Computed values

Crystal	Space group	System	Theory	Calculated band gap [eV]
Hf<sub>3</sub>S<sub>2</sub>Se<sub>2</sub>Te<sub>2</sub>	C2/m, #12	ultrathin sheet, 2 layers	vdW-DF2	0.00